Calculated properties

trigonal Fr$_{3}$HI$_{2}$ [P-3m1, #164] by PET-MAD-S 1.6+D3(BJ) (machine-learned potential) (remark: without LO-TO splitting) → ω$_{max}$(Γ) 342 cm⁻¹
rhombohedral CdZn$_{3}$S$_{2}$Se$_{2}$ [R-3m, #166] by MACE-MPA-0 (machine-learned potential) (remark: without LO-TO splitting) → ω$_{max}$(Γ) 256 cm⁻¹
trigonal Mg$_{3}$Hg$_{3}$SSe$_{5}$ [P3m1, #156] by DFT (r2SCAN) (remark: without LO-TO splitting) → ω$_{max}$(Γ) 313 cm⁻¹
NaCl-type BiLu, -0.5% [001] uniaxial strain by PET-OMAD-S (machine-learned potential) (remark: without LO-TO splitting) → ω$_{max}$(Γ) 103 cm⁻¹
MnCu14Sn [P4/mmm] by DFT (PBEsol) (remark: without LO-TO splitting) → ω$_{max}$(Γ) 259 cm⁻¹
hexagonal GaAuSc [P-6m2, #187] by DFT (PBEsol) (remark: without LO-TO splitting) → ω$_{max}$(Γ) 226 cm⁻¹
MgPt2 [Pnma] by DFT (PBEsol) (remark: without LO-TO splitting) → ω$_{max}$(Γ) 309 cm⁻¹
orthorhombic GaSn$_{3}$N [Cmcm, #63] by DFT (PBEsol) (remark: without LO-TO splitting) → ω$_{max}$(Γ) 212 cm⁻¹